DFT results

At the CHGNet 0.3.0 (machine-learned potential) level, alpha-GeTe [R3m] (+0.8% biaxial strain in the (11-20) plane) shows a frequency of the lowest Γ-point optical mode (negative values denote imaginary frequencies) of 39.22 cm-1.
According to GGA-PBEsol, SnSiO4 [F-43m] has a cell volume per atom of 22.4 A^3/atom.